Computed values

VGe₂ (#180)
functional: r2SCAN
energy of formation: -0.13 eV/atom

PdGa₅ (#140)
functional: PBEsol
energy of formation: -0.27 eV/atom

TcHg₈As₇P₈ (#1)
functional: r2SCAN+rVV10
energy of formation: 0.10 eV/atom

Na15Ge4 (I-43d)
functional: r2SCAN
energy of formation: -0.09 eV/atom

Zr₅ZnSb₃ (#193)
functional: r2SCAN
energy of formation: -0.81 eV/atom

KPrTiO₄ (#113)
functional: r2SCAN
energy of formation: -3.24 eV/atom

NaEu₂Zn (#123)
functional: r2SCAN+rVV10
energy of formation: -0.11 eV/atom

Ag₂SiTe₂S (#36)
functional: r2SCAN
energy of formation: -0.18 eV/atom

SrB₂S₄ (#148)
functional: r2SCAN+rVV10
energy of formation: -1.09 eV/atom

LiLaW₂O₈ (#2)
functional: HSE06
energy of formation: -2.57 eV/atom

Pt₄Cu₅ (#139)
functional: r2SCAN
energy of formation: -0.14 eV/atom

Y4As3 (R-3m)
functional: r2SCAN+D4
energy of formation: -1.51 eV/atom

BaPd(NO₂)₄·H₂O (#14)
functional: r2SCAN
energy of formation: -0.81 eV/atom

MnCoAs (#62)
functional: r2SCAN
energy of formation: -0.29 eV/atom

Ti2SiC (P63/mmc)
functional: r2SCAN
energy of formation: -0.86 eV/atom

Pb₇Ni₈NbI₈O₄₈ (#1)
functional: HSE06
energy of formation: -0.77 eV/atom